Within r2SCAN+rVV10, the polar Pca2₁ phase of Hf0.5Zr0.5O2 with 6.25 cat.% Ca and compensating vacancies on 3.12% of O sites (stress-free cell, one SQS of composition Hf15Zr15Ca2O62, uniform +P to -P reversal, polar ↔ spacer layers) is found to have a cell volume per cation at the saddle point of 33.89 Å^3 and a calculated bandgap (at the transition state) of 4.14 eV.

polar orthorhombic (Pca21) Hf0.5Zr0.5O2 with Y on 6.25% of the cation sites and compensating vacancies on 1.56% of the O sites ((001) film at +2% biaxial strain, one quasi-random Hf15Zr15Y2O63 cell, lowest unconstrained path found for polarization reversal in 32 formula units) was studied in r2SCAN+rVV10, where its cell volume per cation at the saddle point equals 34.95 Å^3 and its calculated bandgap (at the transition state) equals 3.87 eV.

Within r2SCAN+rVV10, In-doped rocksalt Ga0.75Sc0.25N with 4.17% of the cation sites substituted (zero stress, one Ga34Sc12In2N48 special quasirandom structure (SQS)) is found to have a cell volume divided by the number of cation sites of 20.01 Å^3.

Si-doped layered hexagonal GaN with charge-compensating cation vacancies (Si on 18.8%, vacancies on 6.25% of cation sites), layers held flat (zero stress, one Ga36Si9N48 special quasirandom structure (SQS)) was studied in r2SCAN+rVV10, where its cell volume divided by the number of cation sites equals 21.20 Å^3 and its c-to-a ratio equals 1.450.

tetragonal (P42/nmc) ZrO2 with Cr on 6.25% of the cation sites and compensating vacancies on 1.56% of the O sites (stress-free, one quasi-random Zr30Cr2O63 cell) was studied in r2SCAN+rVV10, where its cell volume divided by the number of cation sites equals 33.50 Å^3 and its total spin magnetic moment per cell, from a ferromagnetic starting configuration equals 6 μ_B.

Ge-doped polar orthorhombic ZrO2 (Pca2₁) with Ge on 6.25% of cation sites (cell relaxed to zero stress, single Zr30Ge2O64 SQS, lowest-energy polarization inversion path found with no imposed uniformity, 32 f.u.) was studied in r2SCAN+rVV10, where its cell volume per cation at the saddle point equals 33.87 Å^3 and its calculated bandgap (at the transition state) equals 4.42 eV.

Within r2SCAN+rVV10, w-Al0.75Sc0.25N:Ga with Ga at 16.7% of cation sites ((0001)-oriented film at -1% biaxial strain, single Al28Sc12Ga8N48 special quasirandom structure, lowest unconstrained polarization-switching path found for 48 formula units) is found to have a cell volume per cation at the saddle point of 22.96 Å^3, a saddle-point c/a ratio of 1.625 and a calculated bandgap (at the transition state) of 3.39 eV.

Within r2SCAN+rVV10, the polar Pca2₁ phase of ZrO2 with 18.8 cat.% Sb and compensating vacancies on 4.69% of O sites (zero stress, one Zr26Sb6O61 special quasirandom structure (SQS)) is found to have a cell volume divided by the number of cation sites of 35.03 Å^3 and an average polar distortion amplitude per anion, measured from the fluorite positions of 0.238 angstrom.

Ti-doped layered hexagonal GaN with charge-compensating cation vacancies (Ti on 18.8%, vacancies on 6.25% of cation sites), layers held flat (zero stress, one Ga36Ti9N48 special quasirandom structure (SQS)) was studied in r2SCAN+rVV10, where its cell volume divided by the number of cation sites equals 21.95 Å^3 and its c-to-a ratio equals 1.362.

wurtzite AlN with La on 16.7% of the cation sites, with the dopants filling adjacent basal planes in turn (stress-free, Al40La8N48 cell) was studied in r2SCAN+rVV10, where its cell volume divided by the number of cation sites equals 23.78 Å^3, its c-to-a ratio equals 1.642 and its average internal parameter u equals 0.3787.

Ce-doped polar orthorhombic Hf0.5Zr0.5O2 (Pca2₁) with Ce on 6.25% of cation sites (biaxially strained (0%) (111) film, single Hf15Zr15Ce2O64 SQS, coherent polarization reversal through the tetragonal structure) was studied in r2SCAN+rVV10, where its cell volume per cation at the saddle point equals 33.93 Å^3 and its calculated bandgap (at the transition state) equals 2.64 eV.

Within r2SCAN+rVV10, w-AlN:Sc with Sc at 41.7% of cation sites ((0001)-oriented film at +2% biaxial strain, single Al28Sc20N48 special quasirandom structure, lowest unconstrained polarization-switching path found for 48 formula units) is found to have a cell volume per cation at the saddle point of 23.23 Å^3, a saddle-point c/a ratio of 1.397 and a calculated bandgap (at the transition state) of 2.28 eV.

Within r2SCAN+rVV10, w-ZnO:Be with Be at 8.33% of cation sites (cell relaxed to zero stress, single Zn44Be4O48 SQS, lowest-energy polarization inversion path found with no imposed uniformity, 48 f.u.) is found to have a cell volume per cation at the saddle point of 22.89 Å^3, a saddle-point c/a ratio of 1.616 and a calculated bandgap (at the transition state) of 1.45 eV.

Within r2SCAN+rVV10, a zb-GaN supercell with Ca substituted at 6.25% of the cation positions and 2.08% of the N positions emptied to compensate (zero stress, one Ga45Ca3N47 special quasirandom structure (SQS)) is found to have a cell volume divided by the number of cation sites of 23.27 Å^3.

Ca/Ti co-substituted GaN in the layered hexagonal phase, kept flat, with cation-site fractions of 16.7% and 16.7%, respectively (zero stress, one Ga32Ca8Ti8N48 special quasirandom structure (SQS)) was studied in r2SCAN+rVV10, where its cell volume divided by the number of cation sites equals 23.72 Å^3 and its c-to-a ratio equals 1.335.

Within r2SCAN+rVV10, w-AlN:Er with Er at 33.3% of cation sites (cell relaxed to zero stress, single Al32Er16N48 SQS, lowest-energy polarization inversion path found with no imposed uniformity, 48 f.u.) (remark: 4f levels left out) is found to have a cell volume per cation at the saddle point of 25.29 Å^3, a saddle-point c/a ratio of 1.588 and a calculated bandgap (at the transition state) of 3.08 eV.

Within r2SCAN+rVV10, the polar Pca2₁ phase of ZrO2 with 3.12 cat.% Ca and compensating vacancies on 1.56% of O sites ((001) film with ε_xx = ε_yy = +3% in the film plane, one Zr31CaO63 SQS supercell, homogeneous reversal, former spacer layers carrying the polarization afterwards and former polar layers acting as spacers) is found to have a cell volume per cation at the saddle point of 35.65 Å^3 and a calculated bandgap (at the transition state) of 3.91 eV.

Within r2SCAN+rVV10, Lu-doped rocksalt AlN with 25% of the cation sites substituted (zero stress, one Al36Lu12N48 special quasirandom structure (SQS)) is found to have a cell volume divided by the number of cation sites of 19.31 Å^3.

Within r2SCAN+rVV10, wurtzite GaN with Zn on 8.33% of the cation sites and Ti on 8.33% of the cation sites (stress-free, one quasi-random Ga40Zn4Ti4N48 cell, lowest unconstrained path found for polarization reversal in 48 formula units) is found to have a cell volume per cation at the saddle point of 23.39 Å^3, a saddle-point c/a ratio of 1.632 and a calculated bandgap (at the transition state) of 1.92 eV.

Within r2SCAN+rVV10, a rocksalt (RS) Al0.75Sc0.25N supercell with substitutional doping of 4.17 Zn per 100 cations and 4.17 O per 100 anions (zero stress, one Al34Sc12Zn2N46O2 special quasirandom structure (SQS)) is found to have a cell volume divided by the number of cation sites of 18.27 Å^3.

Within r2SCAN+rVV10, the polar Pca2₁ phase of HfO2 with 12.5 cat.% Er and compensating vacancies on 3.12% of O sites (zero stress, one Hf28Er4O62 special quasirandom structure (SQS)) is found to have a cell volume divided by the number of cation sites of 33.79 Å^3 and an average polar distortion amplitude per anion, measured from the fluorite positions of 0.242 angstrom.

the polar Pca2₁ phase of ZrO2 with 3.12 cat.% Sr and compensating vacancies on 1.56% of O sites ((001) film, +1% biaxial strain, Zr31SrO63 SQS cell, homogeneous polarization switching via Pbcm with O crossing the cation planes) was studied in r2SCAN+rVV10, where its cell volume per cation at the saddle point equals 33.70 Å^3 and its calculated bandgap (at the transition state) equals 3.57 eV.

P21/c ZrO2 with 6.25% of the cations replaced by Al, charge-balanced by O vacancies at 1.56% site concentration (0% biaxial strain relative to the polar phase's (001) plane, lowest-energy orientation for this phase, one Zr30Al2O63 SQS cell) was studied in r2SCAN+rVV10, where its cell volume divided by the number of cation sites equals 34.60 Å^3 and its mean of the two in-plane normal stresses (positive in tension) equals -0.2 GPa.

wurtzite-type AlN with calcium substituted on 16.7% and silicon on 16.7% of the cation sites ((0001)-oriented film at 0% biaxial strain, single Al32Ca8Si8N48 special quasirandom structure) was studied in r2SCAN+rVV10, where its cell volume divided by the number of cation sites equals 22.24 Å^3, its c-to-a ratio equals 1.597, its average internal parameter u equals 0.3833 and its mean of the two in-plane normal stresses (positive in tension) equals 0.0 GPa.

P21/c HfO2 with 6.25% of the cations replaced by Gd, charge-balanced by O vacancies at 1.56% site concentration (+3% biaxial strain relative to the polar phase's (001) plane, lowest-energy orientation for this phase, one Hf30Gd2O63 SQS cell) was studied in r2SCAN+rVV10, where its cell volume divided by the number of cation sites equals 35.36 Å^3 and its mean of the two in-plane normal stresses (positive in tension) equals 3.8 GPa.

Ce-doped polar orthorhombic ZrO2 (Pca2₁) with Ce on 3.12% of cation sites (cell relaxed to zero stress, single Zr31CeO64 SQS, lowest-energy polarization inversion path found with no imposed uniformity, 32 f.u.) was studied in r2SCAN+rVV10, where its cell volume per cation at the saddle point equals 34.20 Å^3 and its calculated bandgap (at the transition state) equals 2.60 eV.

Within r2SCAN+rVV10, w-AlN:Sc with Sc at 4.17% of cation sites (zero stress, single Al46Sc2N48 SQS, homogeneous polarization switching via the nonpolar h-BN-like phase) is found to have a cell volume per cation at the saddle point of 19.90 Å^3, a saddle-point c/a ratio of 1.305 and a calculated bandgap (at the transition state) of 3.83 eV.

wurtzite Al0.75Sc0.25N with B on 8.33% of the cation sites ((0001) film at 0% biaxial strain, one quasi-random Al32Sc12B4N48 cell) was studied in r2SCAN+rVV10, where its cell volume divided by the number of cation sites equals 22.06 Å^3, its c-to-a ratio equals 1.546, its average internal parameter u equals 0.3853 and its mean of the two in-plane normal stresses (positive in tension) equals 0.0 GPa.

Within r2SCAN+rVV10, polar orthorhombic (Pca21) HfO2 with Y on 12.5% of the cation sites and compensating vacancies on 3.12% of the O sites ((001) film at 0% biaxial strain, one quasi-random Hf28Y4O62 cell) is found to have a cell volume divided by the number of cation sites of 33.87 Å^3, an average polar distortion amplitude per anion, measured from the fluorite positions of 0.243 angstrom and a mean of the two in-plane normal stresses (positive in tension) of 0.0 GPa.

Si-doped polar orthorhombic ZrO2 (Pca2₁) with Si on 6.25% of cation sites ((001)-oriented film at -1% biaxial strain, single Zr30Si2O64 special quasirandom structure) was studied in r2SCAN+rVV10, where its cell volume divided by the number of cation sites equals 33.43 Å^3, its average polar distortion amplitude per anion, measured from the fluorite positions equals 0.226 angstrom and its mean of the two in-plane normal stresses (positive in tension) equals -4.1 GPa.

calcium and tantalum co-doped zinc blende GaN, 8.33 at.% Ca and 4.17 at.% Ta on the cation sublattice (zero stress, one Ga42Ca4Ta2N48 special quasirandom structure (SQS)) was studied in r2SCAN+rVV10, where its cell volume divided by the number of cation sites equals 23.80 Å^3.

Within r2SCAN+rVV10, orthorhombic Pca2_1 ZrO2:Y (6.25% of cation sites) with compensating vacancies on 1.56% and additional uncompensated vacancies on 3.12% of the O sites (no applied stress, one quasirandom Zr30Y2O61 supercell, single-domain homogeneous reversal by way of the T phase (P4_2/nmc)) is found to have a cell volume per cation at the saddle point of 34.22 Å^3 and a calculated bandgap (at the transition state) of 1.04 eV.